Simulation summary

Compound	System	Theory	Remark	Most stable charge state q with Fermi level at the valence-band maximum of β-Ga$_{2}$O$_{3}$ [e]	Stable defect charge with Fermi energy at the conduction band bottom of β-Ga$_{2}$O$_{3}$ [e]
H_i near the interface between amorphous SiO$_{2}$ and β-Ga$_{2}$O$_{3}$(-201)	0.1 Å into the β-Ga2O3 from interface 2, bonded to 1 O at charge +1, bonded to 1 Ga at charge -1	HISS	one site in one model; shallow levels aren't counted; its depth differs with its charge	1	-1